Computed values

Formula, Symmetry, System, Method, Remark, Result
Nb3CrC4, #221, "biaxial ε∥ = -2%, (001) plane", r2SCAN+SOC, -, electronic DOS in a window of about ±0.2 eV centered on the Fermi energy 0.299 states/eV per atom; largest single-site spin moment (m_max) 2.437 μB; maximum on-site orbital magnetic moment (absolute value) 0.011 μB
Ga2Al2P3N, P3m1, -, PBEsol, -, V/N 17.9 A^3/atom
Fr2Rb2CuAg3Te4, #8, -, r2SCAN+rVV10, -, V/N 34.9 A^3/atom
KGeAs, P63mc, -, PET-OMAD-S (machine-learned potential), -, lowest ω_opt(Γ) (< 0 if imaginary) 45.99 1/cm
MgCdZn4Se4STe, #1, -, PET-OMAD-S+D3(BJ) (machine-learned potential), -, bulk modulus B 61 GPa
Cd2Hg2ZnSe5, #160, "biaxial ε∥ = -1.2%, (10-10) plane", r2SCAN, -, lowest ω_opt(Γ) (< 0 if imaginary) 15.58 1/cm
Y3GaO6, Cmc21, at 8 GPa, PBEsol, without LO-TO splitting, ω_max(Γ) 686 1/cm
GeTe2, #164, -, HISS, -, electronic DOS in a window of about ±0.2 eV centered on the Fermi energy 0.447 states/eV per atom; average Fermi velocity 11.96 10⁵ m/s
Ca6PtAg, #38, uniaxial strain ε = +1.5% along [010], r2SCAN, -, lowest ω_opt(Γ) (< 0 if imaginary) 56.31 1/cm
MgSc2HfO6, #146, -, HSE06, -, calculated band gap 6.39 eV
MgPb2I6, C2/m, -, r2SCAN+D3(BJ), -, V/N 40.7 A^3/atom
Mg6AlSn, #38, -, r2SCAN+SOC, -, electronic DOS in a window of about ±0.2 eV centered on the Fermi energy 0.320 states/eV per atom
Ag2Sb2SeS5, #8, -, MACE-MPA-0 (machine-learned potential), -, highest Gamma-point phonon wavenumber of the calculated cell 433.2 1/cm
TaVPt6, #65, -, PET-OMat-S (machine-learned potential), -, "modulus of rigidity (Hill average) 101.2 GPa; isotropic Young's modulus in the Voigt–Reuss–Hill (VRH) scheme 266.7 GPa; highest Gamma-point phonon wavenumber of the calculated cell 183.2 1/cm; energy of mixing ΔE_mix (reference states: VPt3 and TaPt3, both in space group I4/mmm) 3.255 meV atom⁻¹; polycrystalline Poisson's ratio ν (Hill average) 0.318; longitudinal acoustic velocity (polycrystalline average) 4.486 km s⁻¹"
AlVO4, #216, under 3 GPa, PBEsol, -, lowest ω_opt(Γ) (< 0 if imaginary) -95.93 1/cm
TaCoCuAl, #216, -, r2SCAN, -, bulk modulus B 203 GPa
Ti3Au, P4/mmm, +1% biaxial strain in the (001) plane, EAM (force field), doubtful: it relaxed to a cell whose proportions differ from the given one's by over 8%, lowest ω_opt(Γ) (< 0 if imaginary) 82.43 1/cm
TlAu2Sb, R-3m, -, LDA, -, electronic DOS in a window of about ±0.2 eV centered on the Fermi energy 0.473 states/eV per atom; average Fermi velocity 9.610 10⁵ m/s
NaLi2I3Br6, #12, -, PET-OMat-S (machine-learned potential), -, V/N 34.7 A^3/atom
MgAgSn, #216, -, vdW-DF, -, calculated band gap 0.00 eV
WTe3Se8, R-3m, -, rVV10, -, calculated band gap 0.00 eV
RhNiMg2, #123, -, optB86b-vdW, -, V/N 14.3 A^3/atom
SrAu2Ge2, #139, -, rev-vdW-DF2, -, enthalpy of formation -0.45 eV atom⁻¹
BeSiAs2, #33, -, HSE06, -, enthalpy of formation -0.30 eV atom⁻¹